[HSE06] tetragonal praseodymium oxytelluride (Pr2O2Te) (I4/mmm, no. 139): εs = 20.0
[r2SCAN+U] monoclinic barium trimolybdate (BaMo3O10) (P2_1/c, no. 14): εs = 22.5
[r2SCAN0] alpha-quartz BeF2 (P3121): εs = 3.3
[r2SCAN0] B20 RuGe (P213): εs = 35.5
[r2SCANh] Ca3CdO4 (Cmmm): εs = 14.2
[r2SCAN] orthorhombic Mg2InPN4 (Pmn2_1, no. 31): εs = 9.1
[HSE06] zircon-type lutetium orthovanadate: εs = 11.8
[r2SCAN] rhombohedral CaMg3(CO3)4 (R32, no. 155): εs = 8.0
[r2SCAN+U, with HSE06's ε∞] monoclinic MnFe3Nb8O24 (P2, no. 3): εs = 22.8
[r2SCANh] CaHgO2 (R-3m): εs = 7.0
[HSEsol] MgAgAs-type TiPtGe: εs = 20.7
[HSEsol] tetragonal ordered CaSe0.8S0.2 (I-4m2, no. 119): εs = 9.8